First-principles data

crystal	case	functional	remark	result
saddle-point configuration for an inward O hop at the (Ni,Si)-terminated NiSi(010) surface	axes b < a < c, the most weakly bound atom of an adsorbed layer of 5.2 O atoms/nm² (3 per cell), with the others left on the surface, between its most stable site on the surface and that up to 2.15 Å deep	rev-vdW-DF2	-	vibrational wavenumber of O in the frozen host (lower of two modes normal to the path) 255 cm⁻¹; frequency ν of the stiffer of the two O vibrations perpendicular to the diffusion path, host held fixed 558 cm⁻¹
the reaction Al(CH3)Cl* → Al(CH3)* + Cl* on Al/Cu-terminated θ-CuAl2(101)	-	optB88-vdW//rev-vdW-DF2	the same calculation in rev-vdW-DF2 missed its lab check	barrier height from the adsorbed reactant to the transition state 0.33 eV
amorphous In-Ga-Zn oxide (In:Ga:Zn = 1:3:6)	O atom (bonded to 1 Ga and 3 Zn; 3.35 Å from the defect) at an O vacancy holding one H (charge +1; as H on metal; the missing O was bonded to 1 Ga and 3 Zn; nearest metals Zn at 1.8 Å, Zn at 1.8 Å, Zn at 2.7 Å, Zn at 2.9 Å and Ga at 2.9 Å)	r2SCAN	not checked against measurements; a learned potential made the glass; includes a lasting rearrangement of the glass; without the cell's charged background, about 0.2 eV higher per unit of positive charge; with the core hole its sign may differ	O 1s BE shift (initial state only) vs. mean O BE of the defect-free film 0.75 eV; initial-state O 1s core-level binding energy shift relative to the same atom in the defect-free structure 0.15 eV
polar orthorhombic Hf0.5Zr0.5O2 (space group 29) with cation-site Sr at 3.12% and compensating O vacancies on 1.56% of the O sublattice	biaxially strained (+3%) (111) film, single Zr16Hf15SrO63 SQS, coherent polarization reversal, O-crossing path through Pbcm (cation planes traversed)	r2SCAN+rVV10	this method missed its lab check; real films switch at far lower fields	Ec (intrinsic, max. path slope, forward) 17.9 MV/cm; Ec,int from the path's maximum slope, backward direction 16.0 MV/cm